Calculations on tetragonal MgIr4Al3 in P4/mmm with r2SCAN yield an E_form of -0.94 eV atom⁻¹. With PBEsol, we obtain for tetragonal HfVNiRh5 in P4/mmm a volume per atom of 13.6 Å³/atom. Calculations on orthorhombic Zr2PdN in Cmcm with PBEsol yield a density of 8.34 g cm⁻³ and a total density of states (TDOS) at EF of 0.88 per eV per atom. Calculations on monoclinic Cs2TlSb3O6 in C2 with r2SCAN+rVV10 yield an E_form of -1.51 eV atom⁻¹. With PBEsol, Reuss's bound at 300 K, we obtain for tetragonal LaIrSi3 in I4mm a PBEsol Reuss bulk modulus KR at 300 K of 129.2 GPa. Calculations on tetragonal CsHgNbTe4 in I-4 with r2SCAN yield an ε∞ of 6.88, a lowest optical phonon frequency of 25 cm^-1, a frequency of the highest optical mode at the Γ point (LO–TO splitting included) of 259 cm^-1 and a partial-Hessian vibrational wavenumber of Cs (other atoms frozen) of 39 cm^-1. Calculations on ScTcRu in Imma with r2SCAN yield a density of 8.19 g cm⁻³, a signed distance to the hull of all other phases (positive above) of 52 meV atom⁻¹, an atomization energy per atom of 5.87 eV atom⁻¹ and a total density of states (TDOS) at EF of 0.88 per eV per atom. With PBEsol, we obtain for cubic rhodium dihydride in Fm-3m a density of 8.73 g cm⁻³ and a total density of states (TDOS) at EF of 0.26 per eV per atom. With r2SCAN, we obtain for post-perovskite magnesium metagermanate in Cmcm a ratio of the largest to the smallest principal lattice thermal conductivity at 300 K calculated with r2SCAN of 2.7, a minimum over directions of the r2SCAN lattice thermal conductivity (LTC) at 300 K of 3.20 W/(m·K), a ⟨Γ/ω⟩ (phonon BTE, r2SCAN, 300 K) of 5.1 %, a lattice thermal conductivity along the most conductive direction at 300 K (BTE, r2SCAN) of 8.78 W/(m·K), a κ-weighted median phonon MFP (r2SCAN, BTE, 300 K) of 6.5 nm and a mean κ_lat at 300 K with no phonon–isotope scattering (r2SCAN phonon BTE) of 6.06 W/(m·K). With r2SCAN with spin-orbit coupling, we obtain for rhombohedral HfTiIr2As2 in R3m an Eg (r2SCAN+SOC) of 0.34 eV. Calculations on nitronium nitrate (nitrogen pentoxide) (gap: G0W0) with the Bethe-Salpeter equation (on r2SCAN's bands, from G0W0's gap) yield a theoretical excitation energy of the lowest bright exciton (using the G0W0 quasiparticle gap) of 3.92 eV. With PBEsol, we obtain for ThAg2 in I4/mmm a theoretical Eg of 0.00 eV. Calculations on orthorhombic SrCaInN in Cmcm with r2SCAN+rVV10 yield a net spin moment of 0.00 Bohr magnetons per atom. With r2SCAN, we obtain for rhombohedral Li8PtO6 in R-3 a net spin moment of 0.00 Bohr magnetons per atom. With r2SCAN+rVV10, we obtain for cubic MgPdBe4 in F-43m a density of 4.50 g cm⁻³, a signed distance to the hull of all other phases (positive above) of -21 meV atom⁻¹, an atomization energy per atom of 3.96 eV atom⁻¹ and a total density of states (TDOS) at EF of 0.11 per eV per atom. Calculations on monoclinic ThPaPt2 in P2_1/c with r2SCAN yield a Fermi speed of 2.68 10⁵ m/s.